DFT results

According to DFT-r2SCAN, the point defect Mn<sub>i</sub> in A-lanthanum sesquioxide has a nearest-neighbour Mn–O distance, charge state -2 of 1.87 Å.